Ce-doped rutile GeO2 (P42/mnm) with 6.25% of the Ge sites substituted (2.2×10²¹ cm⁻³), q = 0 dopants in a periodic supercell, undoped-host r2SCAN lattice parameters, site symmetry D2h, scalar-relativistic by LAK on r2SCAN geometries (remark: not checked against measurements; another form is close in energy, and other methods may prefer it) → mean energy of the Ce f level in the conduction band (above the valence band edge) 3.45 eV, bottom of the Ce f level in the conduction band (above the valence band edge) 3.13 eV, top of the Ce f level in the conduction band (above the valence band edge) 4.03 eV, filling of the Ce f level in the conduction band 0.0 %, share on Ce of the Ce f level in the conduction band 92 %
anatase TiO2 (I41/amd) with Ce/(Ce+Ti) = 6.25% (1.8×10²¹ cm⁻³), periodic charge-neutral doping, pristine r2SCAN lattice constants, SOC not included by DFT (r2SCAN) (remark: not checked against measurements) → mean energy of the Ce f level in the conduction band (above the valence band edge) 3.13 eV, bottom of the Ce f level in the conduction band (above the valence band edge) 2.75 eV, top of the Ce f level in the conduction band (above the valence band edge) 3.39 eV, filling of the Ce f level in the conduction band 0.0 %, share on Ce of the Ce f level in the conduction band 80 %